Hf4Se3S5 (P3m1) | rVV10 | lowest optical phonon at the zone centre (negative if imaginary) 53.70 cm⁻¹